DFT results

Crystal  Symmetry  System  Theory  Lowest optical phonon at the zone centre (negative if imaginary) [cm⁻¹]
MoMg3P4  Pmn21  -1% uniaxial deformation along [100]  r2SCAN meta-GGA  61.35
MnZn2I6  P-31m  -  r²SCAN+rVV10  46.13